Calculated properties

According to r2SCAN+rVV10, C2H4AlCl4Cu [Pna21] has an energy separation between the two highest valence bands of 0.00 eV.
According to r2SCAN, hexagonal La₆InSn₂ [P6̄2m] has a local magnetic moment on In of -0.09 μ_B and a local magnetic moment on Sn of -0.07 μ_B.